First-principles data

CdMgSe2 (#156), lattice fixed to that of MgZnSe2 / vdW-DF2 / elastic constant C33: 88.23 GPa / elastic constant C44: 9.91 GPa
PdBaO2 (#123) / PBEsol / elastic constant C33: 142.3 GPa / elastic constant C44: 48.98 GPa / Poisson's ratio (Hill average): 0.277 / longitudinal speed of sound in a polycrystal: 5.157 km/s / transverse speed of sound in a polycrystal: 2.863 km/s / elastic Debye temperature: 379.1 K
NbSrO2S (#123) / PBE / elastic constant C33: 193.9 GPa / elastic constant C44: 32.36 GPa / Poisson's ratio (Hill average): 0.283 / longitudinal speed of sound in a polycrystal: 6.576 km/s / transverse speed of sound in a polycrystal: 3.615 km/s / elastic Debye temperature: 469.4 K
MgGeN2 (#156) / LDA / elastic constant C33: 302.2 GPa / elastic constant C44: 59.99 GPa